Crystal  Space group  Theory  Remark  Magnetic moment per atom [μB per atom]
AgCo2O4  P2/m  r2SCAN+U  the magnetic order is undecided  0.00
orthorhombic NiMnRuO4  No. 74  r2SCAN+U  -  0.71
rhombohedral Cr2O3  No. 155  HSE06 hybrid DFT  -  0.00
tetragonal Ti3WN6  No. 129  r2SCAN meta-GGA  -  0.00
rhombohedral ordered MgTe0.25Se0.75  No. 160  r2SCAN+rVV10  -  0.00
triclinic Pr2B4O8ICl  No. 2  r2SCAN+rVV10  4f moments left out  0.00
rhombohedral CoHfS3  No. 148  r2SCAN+rVV10  -  0.00
orthorhombic BeBrCl  No. 36  rev-vdW-DF2  -  0.00
triclinic Ca3RuCu2  No. 2  r2SCAN meta-GGA  the magnetic order is undecided  0.13
orthorhombic Sc4Mg3Ag3  No. 25  r2SCAN meta-GGA  the magnetic order is undecided  0.00
Sr2AlS3  C2  r2SCAN meta-GGA  -  0.00
Mn2NiPdCu4  P4/mmm  r2SCAN meta-GGA  -  0.00
orthorhombic Be4SnS4  No. 44  r2SCAN+rVV10  -  0.00
monoclinic ordered AlSb0.8P0.2  No. 9  r2SCAN+rVV10  -  0.00
GaGe3N5  C2/m  r2SCAN meta-GGA  -  0.00
monoclinic ordered W0.5Mo1.5N3  No. 8  r2SCAN meta-GGA  -  0.00